r2SCAN meta-GGA predicts that a Ga atom (bonded to 4 O; 3.34 Å from the defect) at an O vacancy holding one H (charge -1; as H on metal; the missing O was bonded to 3 Ga; nearest metals Ga at 1.6 Å, Ga at 1.7 Å, Ga at 2.2 Å, Ga at 3.2 Å and Ga at 3.3 Å) in amorphous GaZnO_x (Ga/Zn = 5/1) (remark: not checked against measurements; a learned potential made the glass; metals trap two of the electrons; without the cell's charged background, about 0.2 eV higher per unit of positive charge; with the core hole its sign may differ) has an initial-state Ga 1s core-level binding energy shift relative to the Ga average in the defect-free film of -0.03 eV and a ΔEB(Ga 1s, initial state) with respect to the same site in the defect-free cell of -0.08 eV.

r2SCAN meta-GGA gives a Ga atom (bonded to 5 O; 2.50 Å from the defect) at interstitial H (charge -1; as a hydroxyl; nearest metals Ga at 2.5 Å, Ga at 2.5 Å, Ga at 2.6 Å, Ga at 2.6 Å and Ga at 3.0 Å) in amorphous In-Ga oxide (In:Ga = 1:5) (remark: not checked against measurements; a learned potential made the glass; metals trap two of the electrons, and in HSE06 such forms are almost never as stable as charge +1; without the cell's charged background, about 0.2 eV higher per unit of positive charge; with the core hole its sign may differ) an initial-state Ga 1s core-level binding energy shift relative to the Ga average in the defect-free film of -0.23 eV and a ΔEB(Ga 1s, initial state) with respect to the same site in the defect-free cell of -0.09 eV.